Formula, Symmetry, Case, Theory, Remark, Result
monoclinic HfO2(001)/amorphous SiO2 stack, -, Hf atom (bonded to 7 O at 2.06 to 2.25 Å; 2.7 Å from the defect's centre; 4.1 Å into the monoclinic HfO2 from the interface) at interstitial H (charge +1; 5.6 Å into the monoclinic HfO2 from the interface) in a stack, r²SCAN ΔSCF on HSE06 geometries, atoms' shifts narrowly missed their lab check; one small model of the interface; the frozen core made Hf's shifts 21% too large in test molecules, Hf 4f core-electron binding energy (CEBE) minus its mean inside the monoclinic HfO2 without the defect 0.43 eV
indium monoantimonide-I, -, point defect C_i, r²SCAN+rVV10, -, QTAIM charge of the C atom with the defect in the 0 charge state -1.31 e
gaseous CoCp(CO)(NCMe), -, name: (acetonitrile)(carbonyl)(cyclopentadienyl)cobalt, ωB97M-V without VV10//ωB97X-D3(BJ), a ground state's spin is unsure, dipole moment μ 5.98 D
bromine-doped CdTe (F-43m) with a dopant concentration of 9.0×10²⁰ atoms/cm³ (6.25% of the tellurium replaced), -, "neutral dopants in a periodic supercell, lattice constants fixed at the undoped r2SCAN+rVV10 values, without SOC", LAK on r²SCAN geometries, not checked against measurements, free electrons per dopant 1
clean RuAl(110) surface, -, "ordered monolayer of the amine C4H11N (R-NH2 → RNH2*, R = butyl)", BEEF-vdW on rev-vdW-DF2 geometries, this kind of calculation missed its lab check; r2SCAN+rVV10's magnetism here may be an artefact, "surface coverage that minimizes the energy per molecule (out of 3.19, 3.99 and 5.32) 3.19 molecules/nm²"
"a-InGaZnO4 dosed with 1.7 HBr per nm², starting from the bare surface", -, "recoil ejection of Br from the surface, Br atom 0.52 Å below the topmost atom, with 1 Br-Ga bond to the surface, 4.917 eV recoil along the outward surface normal, 1.16 nm² cell, 0 K, single trajectory", r²SCAN molecular dynamics, a learned potential made the glass, restoring force F acting on the recoiling Br atom at 176.8 fs 0.18 eV/Å
AlTa2C, P6_3/mmc, "B interstitial migration, at the energy minimum B displaces one C atom and sits on its lattice site", PBEsol on rescaled r²SCAN geometries, "not checked against measurements; the lowest interstitial has a host atom off its site, which may take a high barrier to reach; in the undisturbed crystal it would dissolve less, bind to vacancies more strongly and perhaps move faster; reaching this path from the most stable site may cost more", classical (001) in-plane migration barrier (no ZPE) 1.09 eV; energy barrier to diffusion parallel to the (001) plane with zero-point vibrational energy from r2SCAN 1.04 eV
splitting of surface-bound AlI3 into surface-bound AlI2 and I on the Al/Rh-terminated (110) face of RhAl already carrying 15.8 adsorbed rhodium atoms per square nanometer, -, slab area 1.01 × 10⁻¹⁴ cm² per cell, rev-vdW-DF2, this method missed its lab check on clean surfaces' barriers; the surface itself rearranges, transition-state energy relative to the gas-phase reactant -4.74 eV